Simulation summary

## Ca2C3 (Pnnm)
HSE06 results
heat of formation: -0.15 eV atom⁻¹

## C14 Laves phase V2Ta, neutral vacant Ta site (Va_Ta), 36-atom supercell
MS-PBEl results
electronic density of states near the Fermi level (within about 0.4 eV): 1.102 states/eV per atom

## Ga3NP2 (I-4m2), (100) surface, 7.3 Å film
HSE06 results
ionization potential: 5.49 eV

## CoRuY2Si2 (P-4m2)
LDA results
electronic density of states near the Fermi level (within about 0.4 eV): 0.610 states/eV per atom

## CsScGeBr6 (P312), (11-20) surface, 10.5 Å film
PBEsol results
ionization potential: 6.14 eV

## CrMoF6 (R-3)
HSE06 results
theoretical largest energy gap near the Fermi level: 3.058 eV
theoretical E_LUMO − E_HOMO: 3.058 eV
largest local spin magnetic moment μ_spin: 2.616 μ_B

## NiCs2Br5 (I4mm), (100)-oriented surface, slab thickness = 11.3 Å
HISS results
ionization potential: 7.21 eV

## MnTa3 (Pm-3n), Nb substituting for Ta (NbTa), 1 out of 24
PBEsol results
energy of substitution: 0.03 eV